Simulation summary

sapphire (Al2O3), complex formed by N substituting for O and Cl substituting for O, charge +2, atom: Al with 3 O at 1.73 to 1.77 Å, 1 N at 2.11 Å and 1 Cl at 2.14 Å, 2.1 Å from the defect
functional: PBEsol ΔSCF on r²SCAN geometries
remark: such values missed their lab check, which had only other elements
core-level Al 2p binding-energy shift (relative to the perfect crystal): 1.00 eV